Within r2SCAN, the (011) facet of AlGaO₂ in No. 46 is found to have an E_surf of 0.72 J/m^2.